compound	space group	system	theory	remark	result
monoclinic Co$_4$Ni$_3$Cu	P2/m	+2% [010] uniaxial strain	EAM (force field)	-	cell volume per atom 11 Å³ per atom
monoclinic Ca$_4$H$_6$BrCl	C2/m	-3% [010] uniaxial strain	MS0	-	electron effective mass m* 0.66 m₀
δ-Al$_3$Ni$_2$	-	-	HSE12	-	calculated E$_{gap}$ 0.0 eV
cubic TaNi$_7$	Fm$\bar{3}$m	-	DFT-LDA	-	electronic DOS in a window of about ±0.2 eV centered on the Fermi energy 1.374 states/eV per atom
tetragonal FeRh$_4$Zn$_2$Sn	P4/mmm	-	HSE	-	calculated E$_{gap}$ 0.0 eV
orthorhombic Ag$_2$Ga$_2$Se$_3$S	Fmm2	-	r²SCAN	-	cell volume per atom 21 Å³ per atom
rhombohedral Zn$_2$LaBiO$_6$	R$\bar{3}$	shear strain of +5.4% between the [11$\bar{2}$0] and [1$\bar{1}$00] directions	r²SCAN	doubtful	harmonic mean of the directional hole effective masses 1.552 m₀
monoclinic In$_2$Al$_2$BP$_5$	Cm	biaxially strained by +1.2% in the (010) plane	HSE	-	cell volume per atom 21 Å³ per atom